Computed values

Q: What does PBE0-D3(BJ)//ωB97X-D3(BJ) give for the gas-phase dissociative ionization e⁻ + Ru(CO)4(py) → Ru(CO)4 + pyridine⁺ + 2 e⁻ (py: pyridine) (remark: not checked against measurements)?
A: The thermochemical reaction threshold ΔE(0 K) is 10.00 eV.

Q: What does transition-state theory on PBEsol give for a single Co adatom on Ru(0001) with 0.25 ML Ge substituted into the top layer (remark: not checked against measurements; the added element's arrangement is assumed; the prefactor is assumed, and may be tenfold off)?
A: The site-exchange rate per path with a top-layer atom, 25 °C is 27 s⁻¹, the site-exchange rate per path with a top-layer atom, 100 °C is 4600 s⁻¹, the site-exchange rate per path with a top-layer atom, 250 °C is 1.6e+06 s⁻¹ and the site-exchange rate per path with a top-layer atom, 400 °C is 4.1e+07 s⁻¹.

Task: estimate the HSE06-D3(BJ)//r²SCAN+rVV10 result for the reaction O-H* + SiBr4 → O-SiBr3* + HBr (first ligand exchange) on hydroxylated α-Al2O3(0001) with 15.3 bridging OH per nm² (1.37 nm² supercell) (remark: not checked against measurements).
Answer: reactant Ead (negative for exothermic adsorption) -0.72 eV, reaction energy from separated reactants to separated products -0.58 eV and energy of reaction ΔEr at the most favourable site studied (reactants and products both separated) -0.72 eV

Task: estimate the binary-encounter-Bethe (BEB) theory on G0W0 levels//ωB97X-D3(BJ) result for gaseous AlCl2(dmp) (name: dichloro(3-dimethylaminopropyl)aluminium) (remark: not checked against measurements).
Answer: Maxwellian electron-impact ionization rate coefficient at Te = 2 eV 5.5e-16 m³/s, Maxwellian electron-impact ionization rate coefficient at Te = 3 eV 4.9e-15 m³/s, Maxwellian electron-impact ionization rate coefficient at Te = 5 eV 3.4e-14 m³/s and Maxwellian electron-impact ionization rate coefficient at Te = 10 eV 1.8e-13 m³/s